Computed values

transition-state theory on optB88-vdW//r2SCAN+rVV10 (no better than guessing on published processes) gives the initial uptake of tricarbonyl(trimethylenemethane)ruthenium after the inhibitor trimethoxy(propyl)silane (100 Pa; a full layer wherever it stays) on bare C54-TiSi2(001) surface relative to amorphous SiO2 (OH density 4.1 nm⁻²) (p_precursor = 10 Pa) (remark: r2SCAN+rVV10 missed its lab check on sticking probabilities; first steps on ideal surfaces, not a film's selectivity; one patch of a glass that a learned potential made; the reference surface relaxed to a lower form; the slab has a lower form; this approach missed its lab check on selectivity; uptake on TiSi2(001) is rough) a log₁₀(r(TiSi2(001))/r(SiO2)), T = 350 °C of 14.4.